First-principles data

We ran HSE06 on Se-site Sb (Sb_Se) in ordered Mg0.25Zn0.75Se (space group P-43m) (alloy with ordered site occupancies) and found that its distance from the Sb atom to its nearest neighbour, Se (charge +4) is 2.62 Å, its displacement of the Sb atom from the lattice site (charge +4) is 1.58 Å, its distance from the Sb atom to its nearest neighbour, Se (charge +3) is 2.68 Å, its displacement of the Sb atom from the lattice site (charge +3) is 1.16 Å, its distance from the Sb atom to its nearest neighbour, Zn (charge +1) is 2.60 Å and its displacement of the Sb atom from the lattice site (charge +1) is 0.66 Å.